Calculated properties

r2SCAN gives a (001)-oriented surface of stishovite (SiO2) (space group P42/mnm) (film thickness 5.3 Å) a ⟨dNN⟩ of 1.666 angstrom, a film thickness (nucleus to nucleus) of 5.542 angstrom and a shortest interatomic distance of 1.666 angstrom.
PBE predicts that monoclinic HfZrN2 (010) (space group C2/m) (film thickness 8.1 Å) has a ⟨dNN⟩ of 2.176 angstrom, a film thickness (nucleus to nucleus) of 6.270 angstrom and a shortest interatomic distance of 2.132 angstrom.
PBE+D3(BJ) predicts that a freestanding sheet of rhombohedral MoPBr (space group R3m) (2 ML) has a ⟨dNN⟩ of 2.494 angstrom, a geometric thickness (center to center of the outermost atoms) of 9.526 angstrom and an average layer-to-layer distance of 6.116 angstrom.
PBEsol predicts that the (110) surface of zinc-blende AlP (space group F-43m) (11.6 Å film) has a ⟨dNN⟩ of 2.344 angstrom, a film thickness (nucleus to nucleus) of 10.05 angstrom and a shortest interatomic distance of 2.322 angstrom.
PBEsol gives the (11-20) surface of alpha-GeTe (space group R3m) (12.5 Å film) a ⟨dNN⟩ of 2.789 angstrom, a film thickness (nucleus to nucleus) of 10.61 angstrom and a shortest interatomic distance of 2.779 angstrom.
PBE gives 2-MnP4 (010) (space group P-1) (film thickness 16.3 Å) (remark: doubtful) a ⟨dNN⟩ of 2.207 angstrom, a film thickness (nucleus to nucleus) of 14.52 angstrom and a shortest interatomic distance of 2.133 angstrom.
PBE gives FeB-type ZrGe (010) (film thickness 7.9 Å) a ⟨dNN⟩ of 2.656 angstrom, a film thickness (nucleus to nucleus) of 6.124 angstrom and a shortest interatomic distance of 2.585 angstrom.
PBEsol predicts that the (11-20) surface of KSn2AsBr2 (space group P-6m2) (4.2 Å film) has a ⟨dNN⟩ of 2.858 angstrom, a film thickness (nucleus to nucleus) of 2.108 angstrom and a shortest interatomic distance of 2.762 angstrom.
PBEsol predicts that tetragonal Ni3Fe (100) (space group I4/mmm) (film thickness 5.2 Å) has a ⟨dNN⟩ of 2.423 angstrom, a film thickness (nucleus to nucleus) of 3.470 angstrom and a shortest interatomic distance of 2.418 angstrom.
r2SCAN gives tetragonal LaCo2Ge2 (100) (space group I4/mmm) (film thickness 4.0 Å) a ⟨dNN⟩ of 2.391 angstrom, a film thickness (nucleus to nucleus) of 2.561 angstrom and a shortest interatomic distance of 2.323 angstrom.
PBEsol predicts that orthorhombic TiNiSi (001) (film thickness 7.0 Å) has a ⟨dNN⟩ of 2.369 angstrom, a film thickness (nucleus to nucleus) of 5.646 angstrom and a shortest interatomic distance of 2.251 angstrom.
PBEsol gives B2 YRh (110) (film thickness 14.4 Å) a ⟨dNN⟩ of 2.865 angstrom, a film thickness (nucleus to nucleus) of 12.12 angstrom and a shortest interatomic distance of 2.753 angstrom.
PBEsol predicts that hexagonal Laves phase HfAl2 (10-10) (film thickness 9.0 Å) has a ⟨dNN⟩ of 2.709 angstrom, a film thickness (nucleus to nucleus) of 8.015 angstrom and a shortest interatomic distance of 2.459 angstrom.
PBE gives rock-salt ZnO (110) (space group Fm-3m) (film thickness 10.7 Å) a ⟨dNN⟩ of 2.095 angstrom, a film thickness (nucleus to nucleus) of 9.078 angstrom and a shortest interatomic distance of 2.048 angstrom.
PBE predicts that orthorhombic Ni2SiGe (010) (space group Pmc21) (film thickness 11.5 Å) has a ⟨dNN⟩ of 2.307 angstrom, a film thickness (nucleus to nucleus) of 10.02 angstrom and a shortest interatomic distance of 2.234 angstrom.
LDA predicts that L21 MnCo2Si (110) (film thickness 3.9 Å) has a ⟨dNN⟩ of 2.321 angstrom, a film thickness (nucleus to nucleus) of 2.213 angstrom and a shortest interatomic distance of 2.314 angstrom.
PBE gives CsCl-type IrGa (110) (film thickness 8.7 Å) a ⟨dNN⟩ of 2.591 angstrom, a film thickness (nucleus to nucleus) of 6.885 angstrom and a shortest interatomic distance of 2.542 angstrom.
PBEsol predicts that monoclinic HfSnS4 (010) (space group Pc) (film thickness 6.3 Å) has a ⟨dNN⟩ of 2.447 angstrom, a film thickness (nucleus to nucleus) of 5.562 angstrom and a shortest interatomic distance of 2.415 angstrom.
PBEsol predicts that orthorhombic GaAl2P3 (010) (space group Imm2) (film thickness 17.4 Å) has a ⟨dNN⟩ of 2.350 angstrom, a film thickness (nucleus to nucleus) of 15.86 angstrom and a shortest interatomic distance of 2.320 angstrom.
PBEsol predicts that the (001) surface of OsSe2 (space group Pa-3) (11.9 Å film) has a ⟨dNN⟩ of 2.408 angstrom, a film thickness (nucleus to nucleus) of 10.33 angstrom and a shortest interatomic distance of 2.334 angstrom.
PBE predicts that a (11-20)-cut slab of ScAlN2 (approx. thickness: 9 Å, orientation: {110} (parent cubic basis), substitution: Ga for outermost Al) has a ⟨dNN⟩ of 2.038 angstrom, a geometric thickness (center to center of the outermost atoms) of 7.722 angstrom and a substituent–host nearest-neighbor distance in the film of 2.013 angstrom.
PBE+D3(BJ) predicts that a freestanding sheet of hexagonal PtSTe (space group P63mc) (3 ML) has a ⟨dNN⟩ of 2.553 angstrom, a geometric thickness (center to center of the outermost atoms) of 13.93 angstrom and an average layer-to-layer distance of 5.449 angstrom.
rev-vdW-DF2 predicts that a sheet of SnGeSe2 (space group Pmc21) (3 layers) has a ⟨dNN⟩ of 2.640 angstrom, a geometric thickness (center to center of the outermost atoms) of 14.10 angstrom and an average layer-to-layer distance of 5.634 angstrom.
PBEsol gives tetragonal BaSrO2 (110) (space group P4/mmm) (film thickness 5.4 Å) a ⟨dNN⟩ of 2.451 angstrom, a film thickness (nucleus to nucleus) of 2.870 angstrom and a shortest interatomic distance of 2.332 angstrom.